Compound & Case & Theory & Remark & E$_{seg}$ at the most favorable segregation site, relative to a substitutional site in bulk W (negative if bound) [eV] \\
\hline
Cu at the Σ5 (310)[001] symmetric tilt grain boundary in bcc W & one solute atom per 0.79 nm² & DFT-r2SCAN & this method missed its lab check & -0.75 \\